Compound, Symmetry, Method, Remark, Formation energy referenced to the P4/nmm phases of AlZrTe and AlZrSe [meV per atom]
ordered AlZrTe₀.₅Se₀.₅, "P4mm, no. 99", BLYP, doubtful: it includes the strain energy of another functional's geometry, 4.169